Computed values

Formula	Space group	System	Functional	DOS within ~0.4 eV of E_F [states/eV per atom]
trigonal Si3C	P3m1	neutral interstitial O (O(i)), 36 atoms/cell	DFT (LDA)	0.206